DFT results

* GdBi2O4I (P4/mmm), at 300 K: r²SCAN upper cut-off frequency enclosing 50% of the integrated spectral thermal conductivity κ(ω) 58 cm⁻¹, upper cut-off frequency enclosing 90% of the integrated spectral thermal conductivity κ(ω) 256 cm⁻¹
* Gd3CdAlS7 (P63), at 600 K: r²SCAN upper cut-off frequency enclosing 50% of the integrated spectral thermal conductivity κ(ω) 33 cm⁻¹, upper cut-off frequency enclosing 90% of the integrated spectral thermal conductivity κ(ω) 85 cm⁻¹
* Nd2O2Se (P-3m1), temp. 300 K: r²SCAN upper cut-off frequency enclosing 50% of the integrated spectral thermal conductivity κ(ω) 77 cm⁻¹, upper cut-off frequency enclosing 90% of the integrated spectral thermal conductivity κ(ω) 128 cm⁻¹
* Ge2TeS (P21/m), temp. 300 K: r²SCAN upper cut-off frequency enclosing 50% of the integrated spectral thermal conductivity κ(ω) 48 cm⁻¹, upper cut-off frequency enclosing 90% of the integrated spectral thermal conductivity κ(ω) 104 cm⁻¹
* NiGaS2 (I212121), at 300 K: r²SCAN upper cut-off frequency enclosing 50% of the integrated spectral thermal conductivity κ(ω) 56 cm⁻¹, upper cut-off frequency enclosing 90% of the integrated spectral thermal conductivity κ(ω) 118 cm⁻¹
* ZrRuIrGa (F-43m), temp. 600 K: r²SCAN upper cut-off frequency enclosing 50% of the integrated spectral thermal conductivity κ(ω) 82 cm⁻¹, upper cut-off frequency enclosing 90% of the integrated spectral thermal conductivity κ(ω) 168 cm⁻¹
* Cs3AlTe3 (P21/c), temp. 300 K: r2SCAN+rVV10 upper cut-off frequency enclosing 50% of the integrated spectral thermal conductivity κ(ω) 16 cm⁻¹, upper cut-off frequency enclosing 90% of the integrated spectral thermal conductivity κ(ω) 66 cm⁻¹
* Rb3InS3 (C2/m), temp. 300 K: r2SCAN+rVV10 upper cut-off frequency enclosing 50% of the integrated spectral thermal conductivity κ(ω) 23 cm⁻¹, upper cut-off frequency enclosing 90% of the integrated spectral thermal conductivity κ(ω) 83 cm⁻¹
* 10H-SiC (P3m1), temp. 600 K: r²SCAN upper cut-off frequency enclosing 50% of the integrated spectral thermal conductivity κ(ω) 206 cm⁻¹, upper cut-off frequency enclosing 90% of the integrated spectral thermal conductivity κ(ω) 397 cm⁻¹
* SrBiO2I (Cmcm), temp. 600 K: r²SCAN upper cut-off frequency enclosing 50% of the integrated spectral thermal conductivity κ(ω) 48 cm⁻¹, upper cut-off frequency enclosing 90% of the integrated spectral thermal conductivity κ(ω) 343 cm⁻¹
* FeSbSe (P21/c), temp. 300 K: r²SCAN upper cut-off frequency enclosing 50% of the integrated spectral thermal conductivity κ(ω) 70 cm⁻¹, upper cut-off frequency enclosing 90% of the integrated spectral thermal conductivity κ(ω) 132 cm⁻¹
* YAgW2O8 (C2/m), temp. 300 K: r²SCAN upper cut-off frequency enclosing 50% of the integrated spectral thermal conductivity κ(ω) 59 cm⁻¹, upper cut-off frequency enclosing 90% of the integrated spectral thermal conductivity κ(ω) 404 cm⁻¹